## monoclinic AsNi₂PdTe (space group No. 11)
r²SCAN results
bulk modulus B0: 75 GPa

## C5H5ClCuN3O2 (space group P21/c)
r²SCAN+rVV10 results
bulk modulus B0: 20 GPa